Computed values

Formula, Symmetry, System, Method, Remark, Result
first intermediate of Si-Si bond rupture in the silicon model cluster Si(SiH3)F2-SiH3 by F⁻ in water, -, "6 further explicit waters, etchant at 1 mol/L, associative path; at this point: adduct", ωB97M-V/SMD//B3LYP-D4, -, Si-Si Wiberg bond order (bond to the leaving group) 0.81; intrinsic atomic orbital charge on the central Si 1.31 e; intrinsic atomic orbital charge on the leaving Si 0.20 e; Si-O Wiberg bond order (new bond) 0.36
CH2CCHC adsorbate on Ir(100), -, -, rev-vdW-DF2, -, net Bader charge on the adsorbate -0.56 e; work function change on adsorption (one adsorbate per 1.19 nm²) -0.56 eV; highest harmonic wavenumber of the adsorbate 3027 cm-1
rutile SnO2, P42/mnm, "Al on Sn's site next to Ga on Sn's site, charge -1, spin 1/2, about Cs symmetry, nucleus: O with 1 Al at 2.09 Å, 1 Sn at 2.19 Å and 1 Ga at 2.23 Å, with the most spin", r²SCAN on HSE06 geometries, in a test radical the isotropic part was over 25% off the all-electron value, isotropic ¹⁷O hyperfine coupling a -99.2 MHz; axial ¹⁷O hyperfine coupling b (A∥ = a + 2b) -121 MHz
1 ML H(fcc)/Ru(0001), -, "C atom (in C4H9O; bonded to 2 H and 2 C; one of 2 alike) of reacted butanal (turned into C4H9O (with H from the slab, on Ru)), surface concentration Γ = 0.99 nm⁻²", PBEsol ΔSCF on r²SCAN+rVV10 geometries, not checked against measurements; other products may be lower; the hole is probably overscreened in this small cell, "core-level C 1s binding-energy shift (relative to C bonded to 2 H and 2 C in gaseous butanal, a mean over 2 such atoms, after adding the adsorbate-free surface's work function) -1.37 eV"
4H-SiC, -, "(Ti_Si–O_i) defect complex, 4H polytype, charge +1, spin 1/2, on the quasi-cubic site of Si, about Cs symmetry, nucleus: O with 1 C at 1.37 Å, 1 Si at 1.69 Å and 1 Ti at 1.93 Å, part of the defect, 1.37 Å from the atom with the most spin", DFT-HSE06, -, net p spin on the atom (in its PAW sphere) 0.039 electrons
the aqueous equilibrium [Pd(C3H2O4)(H2O)2] + C3H2O4²⁻ ⇌ [Pd(C3H2O4)2]²⁻ + 2 H2O, -, "ligand, in any protonation state: malonate", ωB97M-V/SMD//B3LYP-D4 with 12 explicit outer waters plus a DLPNO-CCSD(T) correction found without them, the same calculation in ωB97M-V/SMD missed its lab check; the method's mean absolute error on like measurements is 2.3 log units, log10 of the binding constant at 25 °C 6.1
ZrHfO4, "Pc, monoclinic", "(Vac_O–Vac_O) defect complex, on the O site with 2 Hf + 1 Zr neighbours at a mean 2.11 Å and the O site with 2 Hf + 2 Zr neighbours at a mean 2.19 Å, net spin 0 μB at charge +2 and 1 μB at charge +1", DFT-HSE06, -, mass-weighted displacement ΔQ between the charge states (+2/+1) 3.73 amu^½ Å; largest displacement of an atom between the charge states (+2/+1) 0.35 Å
"Al dangling bond backed by three N, with the Al replaced by Mg, near the Si3N4/polar Al0.25Ga0.75N interfaces", -, "cation-polar (0001) Al0.25Ga0.75N/Si3N4 interface #1, site 0.7 Å into Al0.25Ga0.75N", DFT-HSE06, one site in one model, "net spin moment (charge state -2) 0.00 μB; length of the Mg atom's shortest bond, to N (charge state -2) 2.022 Å; intrinsic atomic orbital (IAO) charge of the Mg atom (charge state -2) 1.54 e"
O_i near the SiO2/Si3N4 interface, -, "within amorphous Si3N4, 1.5 Å off interface 2, attached to 3 Si in charge state q = +2, to 2 Si in charge state q = -2", DFT-r2SCAN, one site in one model; shallow levels aren't counted; the defect moves or rebonds away from this site; its depth differs with its charge, stable charge with the Fermi level at the VBM of amorphous Si3N4 0.00 e; stable charge with the Fermi level at the CBM of amorphous Si3N4 -2 e
gaseous RhCp(CO)(thf)⁺, -, "doublet, cation of: carbonyl(cyclopentadienyl)(tetrahydrofuran)rhodium", ωB97X-D3(BJ), -, Hirshfeld spin population on the carbonyl ligand 0.05; Hirshfeld spin population on the tetrahydrofuran ligand 0.04
Ni2Si, "Pnma, orthorhombic", "Ga in solid solution, element-rich limits at μi = μi(pure element) or where a vacancy formation energy reaches zero, other compounds neglected", optB86b-vdW on r²SCAN geometries, not checked against measurements; this route is in doubt, "equilibrium activation energy of diffusion as an interstitial, from its most stable site (Ni-rich) 5.81 eV; equilibrium activation energy of diffusion as an interstitial, from its most stable site (Si-rich) 4.20 eV"
dissociation of adsorbed RhCl(CO)2 into adsorbed Rh(CO)2 and adsorbed Cl on the Si-terminated (011) surface of MnP-type RhSi (b < a < c setting) precovered with 20.2 Rh per nm², -, simulation cell of 1.58 nm² in the surface plane, harmonic transition-state theory on rev-vdW-DF2, "this method missed its lab check on clean surfaces' barriers; the surface itself rearranges; may be too fast, as any rise to the separated fragments isn't counted", log10 of the reaction probability per collision from the gas (300 °C) 0.0